First-principles data

compound & symmetry & method & result & experimental value \\
\hline
Nb₃CuO₈ & P2₁/m & r2SCAN+U+rVV10 & calculated bandgap 1.5 eV & Nb3CuO8 (P21/c): band gap = 1.3 eV (300 K) \\
FeCoGa6 & Cmmm & GGA-PBEsol & mean atomic volume 15 Å3/atom & - \\